First-principles data

Task: estimate the r2SCAN+rVV10 result for the (10-1) surface of Ba2SrMgTe2S3 in P21/m.
Answer: workfunction 4.28 eV

Q: What does r²SCAN give for the (01$\bar{1}$1) facet of trigonal MgAl$_2$Si$_2$ in P$\bar{3}$m1, no. 164?
A: The workfunction is 3.86 eV.

Q: What does r2SCAN+rVV10 give for the (0 7 1) facet of orthorhombic Bi$_2$Sb in Imma, no. 74?
A: The workfunction is 4.21 eV.

Task: estimate the r²SCAN result for the (113) surface of LiNiRhSb in P4/nmm (no spin).
Answer: workfunction 4.04 eV

Q: What does r²SCAN give for the (100) surface of Ba2Pd in P42/mnm?
A: The workfunction is 2.05 eV.

Task: estimate the r²SCAN result for the (1 1 0) facet of tetragonal RuIr$_2$O$_6$ in P4$_2$/mnm, no. 136.
Answer: workfunction 5.82 eV

Task: estimate the GGA-PBEsol result for the (131) surface of HfTi2Nb3 in Cmmm.
Answer: workfunction 4.48 eV

Q: What does r²SCAN give for the (10$\bar{1}$2) facet of hexagonal scandium monosulfide (ScS) in P6$_3$/mmc, no. 194?
A: The workfunction is 2.81 eV.

Task: estimate the r²SCAN result for the (1 1 0) facet of monoclinic HfZrO in P2$_1$/c, no. 14.
Answer: workfunction 3.16 eV

Task: estimate the r²SCAN result for the (1 0 5) facet of tetragonal FeCo$_5$Ga$_4$ in P4/mmm, no. 123.
Answer: workfunction 4.67 eV

Q: What does r²SCAN give for the (3 1 0) facet of tetragonal ScHf$_4$N$_4$ in I4/m, no. 87?
A: The workfunction is 2.78 eV.

Q: What does r²SCAN give for the (2 1 1) facet of cubic silicon carbide (SiC) in Pa$\bar{3}$, no. 205?
A: The workfunction is 4.85 eV.
Experimentally, SiC (4H, P63mc) has a work function of 4.5 eV.

Q: What does r²SCAN give for the (0001) facet of rhombohedral Ba$_4$SrO$_4$ in R$\bar{3}$m, no. 166?
A: The workfunction is 3.42 eV.

Task: estimate the r²SCAN result for the (1 0 0) facet of cubic La$_4$Rh$_6$O$_{19}$ in I23, no. 197.
Answer: workfunction 5.51 eV

Task: estimate the r²SCAN result for the (1 0 0) facet of monoclinic Mn$_3$Al$_{22}$C$_{14}$ in P2/c, no. 13.
Answer: workfunction 3.71 eV

Q: What does r²SCAN give for the (1 1 0) facet of tetragonal ZrPd$_2$ in I4/mmm, no. 139?
A: The workfunction is 4.07 eV.

Task: estimate the r²SCAN result for the (01$\bar{1}$2) facet of trigonal Ca$_9$Sn$_3$N$_2$ in P$\bar{3}$m1, no. 164.
Answer: workfunction 2.48 eV

Task: estimate the GGA-PBEsol result for the (1 1 0) facet of cubic Mg$_3$GaO in Pm$\bar{3}$m, no. 221.
Answer: workfunction 3.12 eV

Q: What does GGA-PBEsol give for the (1 1 0) facet of cubic Mg$_2$RhAg in Fm$\bar{3}$m, no. 225?
A: The workfunction is 4.14 eV.

Task: estimate the r²SCAN result for the (0001) facet of hexagonal YZrB$_4$ in P6/mmm, no. 191.
Answer: workfunction 3.12 eV

Q: What does GGA-PBEsol give for the (0 1 1) facet of orthorhombic Ca$_2$ReC$_2$ in Pnma, no. 62?
A: The workfunction is 1.82 eV.

Q: What does r²SCAN give for the (20$\bar{2}$1) facet of hexagonal BaPd$_5$ in P6/mmm, no. 191?
A: The workfunction is 3.72 eV.

Q: What does r²SCAN give for the (1 1 2) facet of orthorhombic TaW$_2$B in Cmcm, no. 63?
A: The workfunction is 4.58 eV.

Task: estimate the r²SCAN result for the (1 0 0) facet of tetragonal Fe$_8$Co$_3$Pt in I4/mmm, no. 139.
Answer: workfunction 4.86 eV